Calculated properties

[r²SCAN+rVV10] monoclinic Sb1 Sn2 Te4 [C2/m]: ΔHf = -0.2 eV per atom
[r²SCAN] hexagonal N1 Pb1 Sc2 [P6_3/mmc]: cell volume per atom = 17 A^3/atom